Simulation summary

Task: estimate the r2SCAN+rVV10 result for NbTe3 [P21/m, No. 11].
Answer: volume per atom 27.4 Å³/atom

Q: What does DFT (r2SCAN) give for calcite LuBO3 [R-3c] (temperature: 300)?
A: The LTC in the direction of easiest heat flow at 300 K from the phonon Boltzmann equation at the r2SCAN level is 9.42 W m⁻¹ K⁻¹, the isotopically pure average lattice thermal conductivity at 300 K (r2SCAN, BTE) is 8.97 W m⁻¹ K⁻¹, the fractional four-phonon contribution to the inverse lifetime of heat-carrying phonons at 300 K from Boltzmann transport theory at the r2SCAN level is 5 % and the phonon mean free path at which the normalized cumulative κ_L reaches 0.5 (BTE with r2SCAN, T = 300 K) is 51.3 nm.

Task: estimate the DFT (PBEsol) result for Ca3Bi2 [P-3m1].
Answer: calculated E_g 0.37 eV

Q: What does DFT (r2SCAN) give for triclinic Mg2B2O5?
A: The electron density-of-states effective mass is 0.49 m_e, the smallest principal value of the conduction-band effective mass tensor is 0.38 m_e, the maximum directional electron effective mass is 0.60 m_e, the energy separation to the next conduction band at the CBM is 1.39 eV, the density of states effective mass of holes m_dh is 9.41 m_e and the smallest principal effective mass of holes is 3.21 m_e.

Task: estimate the G0W0 with spin-orbit coupling result for Zn2SeCl2 [C2, No. 5].
Answer: calculated E_g 4.19 eV

Q: What does r2SCAN, of the electrons alone, at long wavelengths give for LiZnI7 [P1, No. 1]?
A: The birefringence is 1.004.

Task: estimate the DFT (r2SCAN) result for Sm3CuSnS7 [P63, No. 173].
Answer: formation energy from the elements -1.69 eV atom⁻¹

Task: estimate the hybrid DFT (HSE06) result for NaNbO2 [P63/mmc, No. 194] (remark: without LO-TO splitting).
Answer: highest phonon wavenumber at q = 0 (without LO–TO splitting) 715 cm^-1

Task: estimate the DFT (r2SCAN) result for CaCu [P63/mmc, No. 194] (no spin).
Answer: ρ_calc 3.23 g/cm^3, crystal binding energy relative to isolated atoms 3.09 eV atom⁻¹ and N(E_F) 0.505 per eV per atom
Experiment gives CaCu (α, Pnma) a density of 3.52 g/cm³ (X-ray diffraction).

Task: estimate the DFT (r2SCAN) result for ordered K0.5Na0.5BO2 [R-3, No. 148].
Answer: ion-clamped dielectric constant 2.34, frequency of the lowest-lying optical mode 44 cm^-1 and maximum zone-center phonon frequency with LO-TO splitting 1560 cm^-1

Task: estimate the r2SCAN with spin-orbit coupling result for InTe-I.
Answer: signed inversion gap at the r2SCAN level (positive if normal, negative if inverted) 1.20 eV

Q: What does DFT (r2SCAN) give for Sc2BeAl [Fm-3m]?
A: The electron-phonon-coupling-weighted log-average phonon energy is 25.7 meV and the electron–phonon coupling constant times mean square phonon energy in r2SCAN is 250 meV².

Q: What does the Bethe-Salpeter equation (on r2SCAN's bands) give for SbN2F7 [Cm, No. 8]?
A: The S_1 exciton binding energy (BSE) is 2.882 eV.

Task: estimate the hybrid DFT (HSE06) result for K2CuNbS4 [Fddd].
Answer: calculated E_g 2.99 eV

Q: What does DFT (r2SCAN) give for Ba2ZrSe4 [I4/mmm, No. 139]?
A: The ion-clamped dielectric constant is 7.65.

Task: estimate the a learned potential, on a structure that the potential relaxed and DFT didn't result for CuSnSiP3 [Cc].
Answer: volume of the MLFF-optimized structure without DFT optimization 19.84 Å³/atom, MLFF formation energy E_form of the MLFF-optimised structure without DFT re-optimisation -0.163 eV atom⁻¹ and machine-learned force field energy above the hull of competing phases (MLFF-optimised geometry, not optimised by DFT) 13 meV per atom